compound  system  theory  remark  impurity segregation energy with respect to the substitutional position in bulk Cu (negative = attractive) [eV]
titanium at the Σ5 (001) twist grain boundary in face-centered cubic copper  substituting on the most open Cu site, one solute atom per 0.64 nm²  r2SCAN meta-GGA  this method missed its lab check  -0.29